Simulation summary

[r2SCAN meta-GGA] InGaZnO4 quenched into the amorphous state at 270 K ps⁻¹, O atom (bonded to 2 In and 1 Ga; 3.27 Å from the defect) at interstitial H (charge +1; as a hydroxyl; nearest metals Zn at 2.4 Å, Zn at 2.6 Å, In at 2.7 Å, Ga at 3.0 Å and In at 3.0 Å) (remark: not checked against measurements; a learned potential made the glass; includes a lasting rearrangement of the glass; without the cell's charged background, about 0.2 eV higher per unit of positive charge; with the core hole its sign may differ): O 1s binding energy shift in the initial-state approximation, relative to the O mean in the pristine film = -0.32 eV, initial-state O 1s core-level shift (CLS) from the same atom's binding energy in the pristine structure = 0.07 eV